DFT results

formula, space group, case, method, remark, result
InCrFBrCl, Pmm2, AFM stacking of FM (001) layers, GGA-PBEsol, -, volume 21.3 Å³/atom
Hf3NbO8, Cmmm, +2% strain applied along the [001] axis, r2SCAN+D3(BJ)-ATM, "doubtful: a missing or small moment may come from starting with too little spin, or none", density of states within about 0.4 eV of the Fermi level 0.407 states/eV per atom
MnTeS2, R-3m, "(0001) biaxial strain, ε = +2%", LDA, -, volume 19.1 Å³/atom
PSeSN3Cl2, P-1, lattice fixed to that of VSeSN3Cl2, HSE06, -, calculated band gap 0.96 eV
Cs2LiNF6, Fm-3m, at a pressure of 9 GPa, GLLB-SC, -, calculated band gap 4.79 eV
HfZrPt12In2, I4/mmm, -, MACE-MPA-0 (machine-learned potential), -, shear modulus (Hill average) 78.71 GPa; Young's modulus (Hill average) 210.1 GPa; elastic constant C11 335.4 GPa; elastic constant C12 133.5 GPa; elastic constant C13 169.8 GPa; elastic constant C33 288.1 GPa
Mg6S3SeTe2, Cm, -, LDA, -, electron effective mass 0.22 m_e
Ti2RuNiBi2, I-42d, -, GGA-PBEsol, -, volume 19.0 Å³/atom